DFT results

r2SCAN+rVV10 run on Nb_6 cluster on the clean TaC(100) surface, energetically best arrangement flat on the substrate (remark: the program warned about an electronic state) finished: shortest Nb-Nb distance within the cluster = 2.51 Å, shortest distance to a surface C atom = 2.05 Å, net Bader charge on the cluster = 1.82 e, net Hirshfeld spin moment on the cluster = 3.2 μB, adhesion energy against the free cluster frozen in this shape (positive if bound) = 20.91 eV